CdZnSe2 [Pmn2_1] by r2SCAN and r2SCAN+rVV10 → static permittivity 9.6
Ba5Re3O15Cl [P6_3cm] by DFT-r2SCAN → static permittivity 11.6
ZnGaAlF6 [P312] by DFT-r2SCAN → static permittivity 17.0
Ni2O(BO3) [Pnma] by r2SCAN+U and HSE06 → static permittivity 10.8
Ru2SeS3 [P2_1] by DFT-r2SCAN → static permittivity 18.5
Ni4TiGeO8 [F-43m] by r2SCAN+U and HSE06 → static permittivity 9.3
Mg5ZnO6 [C2/m] by DFT-r2SCAN → static permittivity 11.4
La10S19 [P4_2/n] by DFT-r2SCAN → static permittivity 18.2
SrHgO2 [R-3m] by DFT-r2SCAN → static permittivity 6.9
Sr(OH)Cl (strontium hydroxychloride) [P6_3mc] by DFT-r2SCAN → static permittivity 6.3
KFeMo2O8 [C2/c] by r2SCAN+U and HSE06 → static permittivity 8.7
NaNdS2 [R-3m] by DFT-r2SCAN → static permittivity 14.1
Sr5P8 [C2/m] by r2SCAN and r2SCAN+rVV10 → static permittivity 17.1
TlErS2 [R-3m] by r2SCAN and r2SCAN+rVV10 → static permittivity 22.0
Rb2Ba6Sb5HO [I4/mcm] by r2SCAN and r2SCAN+rVV10 → static permittivity 14.5
NbSeO5 [P1] by r2SCAN and r2SCAN+rVV10 → static permittivity 22.6
Cr2VS4 [C2/m] by r2SCAN and HSE06 → static permittivity 11.4
TlCu(CO3)(OH) [P6_3/m] by r2SCAN+rVV10 and HSE06 → static permittivity 9.9
NiInF6 [P-1] by r2SCAN+U and HSE06 → static permittivity 5.9
Ba2NbVO6 [I4/mmm] by r2SCAN+U and HSE06 → static permittivity 34.5
BaNdCuO2(BO3) [P4bm] by r2SCAN and HSE06 → static permittivity 15.1
InGaWO6 [P-31c] by DFT-r2SCAN → static permittivity 29.0
Na3Y(CO3)3 [Ama2] by DFT-r2SCAN → static permittivity 7.0
Cs3BiSe3 [P213] by r2SCAN and r2SCAN+rVV10 → static permittivity 7.7